Computed values

With DFT (r2SCAN), we obtain for AcH₅Sr (I4₁md) a volumetric mass density of 5.37 g/cm³, an energy relative to competing phases of 8 meV/atom and a cohesive energy per atom of 3.09 eV atom⁻¹.
Calculations on BaBe2Si2O7 (Pmn21) with DFT (r2SCAN) yield a volumetric mass density of 4.01 g/cm³, an energy relative to competing phases of -39 meV/atom and a cohesive energy per atom of 6.40 eV atom⁻¹. Experiment gives BaBe2Si2O7 (barylite, Pna21) a density of 4.046 g/cm³.
Calculations on Cu₂Dy₂NiSi₅ (P4mm) with DFT (r2SCAN) yield a volumetric mass density of 6.93 g/cm³, an energy relative to competing phases of 99 meV/atom and a DOS at the Fermi level of 0.20 per eV per atom.
Calculations on RuSc₂ (I4/mcm) (NM calculation) with DFT (PBE) yield a volumetric mass density of 5.29 g/cm³, a cohesive energy per atom of 5.43 eV atom⁻¹ and a DOS at the Fermi level of 0.66 per eV per atom.